Computed values

A surface O atom (bonded to H and Hf, and to Mg of the adsorbate; 1.2 Å below the adsorbate-free surface's top heavy atom; one of 2 alike) beside intact adsorbed MgCp2 on amorphous HfO2 with 6.7 OH per nm² (coverage 0.84 per nm²) was studied in HSE06 ΔSCF on r²SCAN+rVV10 geometries (remark: its lab check passed, but had no case like this; one small patch, and a learned potential made the glass; partly dissociated, with a bond stretched by over 18%), where its core-level O 1s binding energy (from the vacuum level of the adsorbate-free surface, calibrated to one measured line) equals 535.47 eV and its core-level O 1s binding-energy shift (relative to the substrate's own line) equals 1.12 eV. An O atom (in a molecule with no bond to the surface; bonded to C and Si; accepting an H bond from O) of intact adsorbed (3-aminopropyl)triethoxysilane on (101)-oriented α-cristobalite SiO2 with a single-silanol surface concentration of 4.9 × 10¹⁴ cm⁻² (areal coverage of 0.61 per square nanometer) was studied in PBEsol ΔSCF on r²SCAN+rVV10 geometries (remark: its lab check passed, but had no case like this), where its core-level O 1s binding energy (from the vacuum level of the adsorbate-free surface, calibrated to one measured line) equals 537.88 eV and its core-level O 1s binding-energy shift (relative to the substrate's own line) equals -0.06 eV. the (1-102) face of alpha-phase Al2O3, hydroxylated to 4.1 terminally bound and 4.1 bridge-bonded OH per nm² was studied in PBEsol ΔSCF on r²SCAN+rVV10 geometries, where its core-level O 1s binding energy (interior line, about 6 Å deep, from the vacuum level, calibrated to one measured line) equals 535.87 eV. An O atom (bonded to 3 Hf at 1.99 to 2.11 Å; 3.3 Å into the monoclinic HfO2(001) from the electrode's outer plane) in a stack of monoclinic HfO2(001) between TiN(111) electrodes was studied in PBEsol ΔSCF on r²SCAN geometries (remark: atoms' shifts narrowly missed their lab check; one small model of the interface; the oxide's binding energies are probably too high), where its core-level O 1s binding energy (from the Fermi level, calibrated to one measured line) equals 531.37 eV.